Calculated properties

At the PET-OMat-S (machine-learned potential) level, Pb₃SSeTe in P3m1, trigonal shows an elastic constant C44 of 34.02 GPa, a Poisson's ratio (Hill average) of 0.285, a longitudinal speed of sound in a polycrystal of 3.026 km/s, a transverse speed of sound in a polycrystal of 1.660 km/s and an elastic Debye temperature of 175.9 K.
At the DFT-PBEsol level, MgLu2In in Fm-3m shows a density of 8.519 g/cm³, a mean distance to the nearest neighbour of 3.140 Å, a lattice constant a of 7.252 Å and a mean distance from the In site to its 8 nearest neighbours of 3.140 Å.
At the LDA (VWN) level, indium monosulfide in P6₃/mmc, hexagonal shows a hole mass (harmonic mean over directions) of 0.189 m_e.
At the DFT (LDA) level, PbIn4Te7 in P-3m1 (on the lattice of PbBi4Te7) shows a density of states within about 0.4 eV of the Fermi level of 0.340 states/eV per atom.
According to DFT-PBEsol, lacunar spinel Mo₄GaSe₈ ((001) in-plane biaxial strain of -1.6%) has an energy relative to the unstrained cell of 5.489 meV/atom and a mean in-plane stress, positive in tension of -2.721 GPa.
At the optB88-vdW level, Cu₆SeTe₅ in P3m1, trigonal (pressure: 1.5 GPa) shows a density of states within about 0.4 eV of the Fermi level of 0.383 states/eV per atom.
According to DFT-PBE, Hf₃InN₄ in Pm3̄m, cubic has a volume of 12.2 Å³ per atom.
At the DFT-PBEsol level, Ru₂Cu in Fm3̄m, cubic shows a density of states within about 0.2 eV of the Fermi level of 1.434 states/eV per atom and a mean Fermi velocity of 3.580 10⁵ m/s.